Calculated properties

the gas-phase protolysis Ru(EtCp)(dmpd) + HI → Ru(dmpd)I + EtCpH, EtCpH: 1-ethylcyclopentadiene, dmpd: 2,4-dimethylpentadienyl
functional: PBE0-D3(BJ)//ωB97X-D3(BJ)
remark: the same calculation in ωB97M-V missed its lab check on transition metals' reaction enthalpies
reaction enthalpy at 298 K: 119.2 kJ/mol

ligand-exchange pathway from Co(CH2CHCH2)(CO)3 + SiH2I2 to CoI(CO)3 + SiH2ICH2CHCH2 in the gas phase
functional: CCSD(T)//ωB97X-D3(BJ)
remark: not checked against measurements; a large T1 diagnostic
reaction enthalpy at 298 K: 39.5 kJ/mol

the gas-phase ligand exchange SiH3OCH3 + BH3 → SiH4 + BH2OCH3
functional: r2SCAN-D4//ωB97X-D3(BJ)
remark: not checked against measurements
reaction enthalpy at 298 K: -75.3 kJ/mol

gas-phase oxidative addition Rh(C2H4)Cp + PH3 → RhH(C2H4)(PH2)Cp
functional: PBE0-D3(BJ)//ωB97X-D3(BJ)
remark: the same calculation in ωB97M-V missed its lab check on transition metals' reaction enthalpies
reaction enthalpy at 298 K: -135.9 kJ/mol

protonolysis reaction Sn(NH2)Cl3(g) + NH3(g) → Sn(NH2)2Cl2(g) + HCl(g)
functional: ωB97M-V//ωB97X-D3(BJ)
reaction enthalpy at 298 K: 67.2 kJ/mol
Gibbs energy of reaction at 100 °C and 1 bar: 68.6 kJ/mol
Gibbs energy of reaction at 200 °C and 1 bar: 68.4 kJ/mol
Gibbs energy of reaction at 300 °C and 1 bar: 68.0 kJ/mol
Gibbs energy of reaction at 400 °C and 1 bar: 67.3 kJ/mol

gas-phase reaction MoH2Cp2 + Si(NH2)4 → MoH(NHSi(NH2)3)Cp2 + H2, second reactant: a molecular model of an amino group; surface modeled: silicon nitride
functional: ωB97M-V//ωB97X-D3(BJ)
remark: not checked against measurements
reaction enthalpy at 298 K: 57.6 kJ/mol
Gibbs energy of reaction at 100 °C and 1 bar: 74.8 kJ/mol
Gibbs energy of reaction at 200 °C and 1 bar: 79.9 kJ/mol
Gibbs energy of reaction at 300 °C and 1 bar: 84.8 kJ/mol
Gibbs energy of reaction at 400 °C and 1 bar: 89.6 kJ/mol

the gas-phase protolysis Rh(CH2CHCH2)(CO)2 + CH3C(O)OH → Rh(CH3C(O)O)(CO)2 + CH3CHCH2
functional: r2SCAN-D4//ωB97X-D3(BJ)
remark: the same calculation in ωB97M-V missed its lab check on transition metals' reaction enthalpies
reaction enthalpy at 298 K: -15.1 kJ/mol

protonolysis reaction Hf(CH3O)4(g) + HI(g) → Hf(CH3O)3I(g) + CH3OH(g)
functional: PBE0-D3(BJ)//ωB97X-D3(BJ)
remark: the same calculation in ωB97M-V missed its lab check on transition metals' reaction enthalpies
reaction enthalpy at 298 K: -32.7 kJ/mol